First-principles data

r2SCAN+rVV10 run on an antiparallel bilayer of PtSe2 sliding from AbC AcB to AbC BaC stacking, under a vertical pressure of 4 GPa, sites lettered from the bottom, anions in capitals (remark: this method missed its lab check) finished: width of a shear domain wall (Frenkel-Kontorova model) = 2.01 nm
rev-vdW-DF2 run on R-stacked bilayer BN switching from Ab Bc to Ab Ca stacking by interlayer sliding, under a vertical pressure of 2 GPa, sites lettered from the bottom, anions in capitals (remark: the same calculation in r2SCAN+rVV10 missed its lab check; sensitive to the choice of valence shells) finished: width of a shear domain wall (Frenkel-Kontorova model) = 5.50 nm
optB86b-vdW run on 2L MoSe2 (R-type, AbA BcB → AbA CaC sliding), sites lettered from the bottom, anions in capitals (remark: the same calculation in r2SCAN+rVV10 missed its lab check; sensitive to the choice of valence shells) finished: width of a shear domain wall (Frenkel-Kontorova model) = 3.78 nm
optB86b-vdW run on 2L WSe2 (R-type, AbA BcB → AbA CaC sliding), under a vertical pressure of 8 GPa, sites lettered from the bottom, anions in capitals (remark: the same calculation in r2SCAN+rVV10 missed its lab check; sensitive to the choice of valence shells) finished: width of a shear domain wall (Frenkel-Kontorova model) = 2.06 nm
LDA run on a parallel bilayer of MoSi2N4 sliding from AbBcBbA BcCaCcB to AbBcBbA CaAbAaC stacking, sites lettered from the bottom, anions in capitals (remark: the same calculation in r2SCAN+rVV10 missed its lab check) finished: width of a shear domain wall (Frenkel-Kontorova model) = 7.88 nm
r2SCAN+rVV10 run on R-type (parallel) bilayer InSe sliding from the AbbA BccB state to the AbbA CaaC state, at +1% biaxial strain, sites lettered from the bottom, anions in capitals (remark: this method missed its lab check) finished: width of a shear domain wall (Frenkel-Kontorova model) = 3.49 nm
rev-vdW-DF2 run on sliding α-In2Se3 vdW bilayer (inner cation planes fourfold coordinated, initial stacking AcBbA BcCaB, final stacking AcBbA CaAbC), at -2% biaxial strain, sites lettered from the bottom, anions in capitals (remark: the same calculation in r2SCAN+rVV10 missed its lab check; a layer's own planes slip at some shifts, so it may keep its form only by symmetry; sensitive to the choice of valence shells) finished: width of a shear domain wall (Frenkel-Kontorova model) = 3.63 nm
optB86b-vdW run on parallel H-MoTe2 bilayer switching from AbA BcB to AbA CaC stacking by interlayer sliding, at -1% biaxial strain, sites lettered from the bottom, anions in capitals (remark: the same calculation in r2SCAN+rVV10 missed its lab check; sensitive to the choice of valence shells) finished: width of a shear domain wall (Frenkel-Kontorova model) = 3.48 nm
rev-vdW-DF2 run on PtS2 bilayer with antiparallel layers shifting laterally from AbC AcB to AbC BaC stacking order, under a vertical pressure of 8 GPa, sites lettered from the bottom, anions in capitals (remark: the same calculation in r2SCAN+rVV10 missed its lab check; sensitive to the choice of valence shells) finished: width of a shear domain wall (Frenkel-Kontorova model) = 1.64 nm
r2SCAN+rVV10 run on 2L WS2 (R-type, AbA BcB → AbA CaC sliding), under a vertical pressure of 8 GPa, sites lettered from the bottom, anions in capitals (remark: this method missed its lab check) finished: width of a shear domain wall (Frenkel-Kontorova model) = 2.28 nm
r2SCAN+rVV10 run on a parallel bilayer of MoS2 sliding from AbA BcB to AbA CaC stacking, at -1% biaxial strain, sites lettered from the bottom, anions in capitals (remark: this method missed its lab check) finished: width of a shear domain wall (Frenkel-Kontorova model) = 4.29 nm
LDA run on SnSe2 bilayer with antiparallel layers shifting laterally from AbC AcB to AbC BaC stacking order, under a vertical pressure of 2 GPa, sites lettered from the bottom, anions in capitals (remark: the same calculation in r2SCAN+rVV10 missed its lab check) finished: width of a shear domain wall (Frenkel-Kontorova model) = 2.03 nm